Computed values

At the rMS-RPBEl level, DyCuSb2 [P4/nmm] (remark: doubtful: it includes the strain energy of another functional's geometry) shows an E_form of -0.68 eV/atom.

At the DFT-r2SCAN level, the NiSnO3 (0001) surface [R-3] (9.2-Å-thick slab) shows a mean distance to the closest neighbouring atom of 1.990 Å, a film thickness measured between the outermost atomic centers of 7.089 Å and a separation of the closest pair of atoms of 1.926 Å.

According to DFT-HSE06, the (100) surface of TiNb4Ge3 [I4/mcm] (10.1 Å film) has a calculated band-gap energy of 0.00 eV.

According to r2SCAN+D3(BJ), Ag2In2GeO6 [C2/m] has a calculated largest energy gap near the Fermi level of 1.011 eV and a calculated ε(lowest unoccupied) − ε(highest occupied) of 1.011 eV.

According to LDA (VWN), the InAu2SnBi (001) surface [C2/m] (8.1-Å-thick slab) has a calculated band-gap energy of 0.00 eV.

According to PET-MAD-S 1.6+D3(BJ) (machine-learned potential), InGaSSe [Pmn2_1] (remark: without LO-TO splitting) has a highest Γ-point phonon frequency of 356 cm⁻¹.

According to r2SCAN+SOC, the La2NSeF (110) surface [C2/m] (11.4-Å-thick slab) has an electron affinity χ of 2.35 eV.

According to PET-OMat-S (machine-learned potential), the Cu4Zn3Al2 (10-10) surface [P-3m1] (14.3-Å-thick slab) (remark: doubtful: the cells may differ in a second way, such as a distortion that only some of them made, so their differences needn't come from the stated change) has an E_surf of 0.93 J/m^2.